SevenNet-l3i5 (machine-learned potential) run on ZnCuMg2O4 (No. 99) finished: volume = 9.7 Å3/atom